Simulation summary

According to r2SCAN, La2Y3LiS8 (space group P1) has a conduction-band effective mass of 0.75 m₀. According to LDA, ordered GaSe0.5S0.5 (space group R3m, #160) (ε_biax = +1% in the (0001) plane) has a calculated bandgap energy of 0.9 eV. According to PBEsol+SOC, CoSnF6 (space group R-3) has a net spin moment of 0.4 μ_B/atom. At the PBEsol level, Al6Cu2RhPt3 (space group I4mm, #107) (ε_biax = +1% in the (001) plane) shows a N(E) within ~0.4 eV of E_F of 0.353 states/eV per atom, a ΔE vs. the undeformed cell of 1.415 meV per atom and an average in-plane stress (tensile positive) of 1.819 GPa.